First-principles data

Within r²SCAN, Y5Ga3 (P4/ncc) is found to have a volume-normalized absorption cross section of a small nanosphere in water (400–700 nm) of 26 μm²/μm³ and a volume-normalized absorption cross section of a small nanosphere in water (700–1350 nm) of 4.9 μm²/μm³.

Within r²SCAN, KSrF3 (Pnma) is found to have an effective mass of holes in the b direction of 12 m_0, a hole eff. mass (a direction) of 29 m_0 and a c-axis hole mass mh,c of 37 m_0.

Within r²SCAN, Ta2RhPd (I4/mmm) is found to have a spectral width of the hyperbolic regime of 0.00 eV and a mean interband ε″ (800–2500 nm) of 28.

MgTiRhZn (P4mm) was studied in r²SCAN, where its average volume per atom equals 16 A^3/atom.